Calculated properties

C dangling bond back-bonded to three Si atoms near the SiO2/4H-SiC(1-100) interface, 0.4 Å deep in the 4H-SiC, measured from interface 1 by HSE06 (remark: one site in one model; this method failed its lab check) => E_opt(0 → -1) above E_V of 4H-SiC 2.38 eV, E_relax after vertical transition (0 → -1) 0.59 eV, E_opt(-1 → 0) above E_V of 4H-SiC 1.18 eV, E_relax after vertical transition (-1 → 0) 0.60 eV, ΔQ (0/-1) 1.2 amu^½ Å